Computed values

GGA-PBEsol gives rhombohedral LaAlO3 (R-3c) (-1.6% uniaxial strain along [0001]) an energy difference ΔE with respect to the unstrained lattice of 3.267 meV per atom and a uniaxial stress (+ tensile, − compressive) of -6.108 GPa.
SevenNet-l3i5 (machine-learned potential) gives ringwoodite (magnesium orthosilicate) (+3% biaxial strain in the (110) plane, other dimensions held) an energy difference ΔE with respect to the unstrained lattice of 20.97 meV per atom and a mean in-plane normal stress in the tension-positive convention of 10.99 GPa.